SrAgP (P6_3/mmc) (on the lattice of BaAgP) was studied in DFT-HSE06, where its computed smallest direct gap equals 0.424 eV.

AlB5N6 (P3m1) (+1.5% biaxial strain in the (0001) plane) was studied in revTPSS, where its computed smallest direct gap equals 5.012 eV.

Within DD-PBE0, KAgPtF6 (P312) (on the lattice of RbAgPtF6) is found to have a computed smallest direct gap of 7.268 eV.

In2Al2As3P (Pmm2) was studied in DFT-r2SCAN, where its computed smallest direct gap equals 1.383 eV.